Simulation summary

formula  symmetry  system  theory  remark  result
monoclinic Ni3Sn4  C2/m, no. 12  isotypic with Ni3Sn4 (b < c < a, β = 105°), stretched along [100] with all other stresses free to relax  r²SCAN  -  strain perpendicular to both the pulling direction and [010] at 1% axial extension -0.2 %; strain perpendicular to both the pulling direction and [010] at 2.5% axial extension -0.4 %; strain perpendicular to both the pulling direction and [010] at 5% axial extension -0.6 %; strain perpendicular to both the pulling direction and [010] at 7.5% axial extension -0.8 %; strain perpendicular to both the pulling direction and [010] at 10% axial extension -0.7 %; strain perpendicular to both the pulling direction and [010] at 12.5% axial extension -0.4 %
cubic VN  Fm-3m, no. 225  tensile axis ∥ [110], all other σij = 0  r²SCAN  in r2SCAN the structure is unstable, or nearly so, even before it's strained  ε_trans along [001] at ε_axial = +1% -0.2 %; ε_trans along [001] at ε_axial = +2.5% -0.4 %; ε_trans along [001] at ε_axial = +5% -0.9 %; ε_trans along [001] at ε_axial = +7.5% -1.5 %; ε_trans along [001] at ε_axial = +10% -2.0 %; ε_trans along [001] at ε_axial = +12.5% -2.5 %
cubic GaAs  F-43m, no. 216  [100] tensile test at a constant confining pressure of 8 GPa, other stresses relaxed, stress and strain measured from the hydrostatically compressed state  r²SCAN  past the first instability in r2SCAN  strain perpendicular to both the pulling direction and [010] at 25% axial extension -6.2 %
cubic V  Im-3m, no. 229  tensile axis ∥ [100], all other σij = 0  r²SCAN  -  strain perpendicular to both the pulling direction and [010] at 1% axial extension -0.4 %; strain perpendicular to both the pulling direction and [010] at 2.5% axial extension -0.9 %; strain perpendicular to both the pulling direction and [010] at 5% axial extension -1.6 %
Mo  Im-3m, no. 229  ordered substitutional alloy with Ni occupying 1/16 of the Mo sites, neutral Mo15Ni supercell, space group Pm-3m, uniaxial tension along [100], transverse stresses relaxed  r²SCAN  -  ε_trans along [010] at ε_axial = +1% -0.3 %; ε_trans along [010] at ε_axial = +2.5% -0.7 %; ε_trans along [010] at ε_axial = +5% -1.4 %; ε_trans along [010] at ε_axial = +7.5% -2.1 %; ε_trans along [010] at ε_axial = +10% -2.8 %; ε_trans along [010] at ε_axial = +11.2% -3.2 %
Fe  Im-3m  in tension along [110], other stresses relaxed  PBEsol  past the first instability in PBEsol  ε_trans along [001] at ε_axial = +15% -4.9 %; ε_trans along [001] at ε_axial = +17.5% -5.6 %; ε_trans along [001] at ε_axial = +20% -6.3 %; ε_trans along [001] at ε_axial = +22.5% -7.1 %; ε_trans along [001] at ε_axial = +25% -7.6 %; ε_trans along [001] at ε_axial = +27.5% -8.0 %